{"compound": "monoclinic HfO2", "space_group": "P2_1/c", "system": "Tc substitutional on Hf, spin magnetic moments of 0 and 1 μB in charge states -3 and -4, respectively, metastable in charge state -3", "method": "HISS + one-dimensional multiphonon theory with HSE06 coupling", "remark": "one charge is never the lowest (negative U); a lower electronic state was found; the repulsion is overstated; such values missed their lab check badly, and real capture can be far faster", "direct multiphonon capture cross-section at 300 K (electron capture at charge -3) [cm²]": 7.2e-23}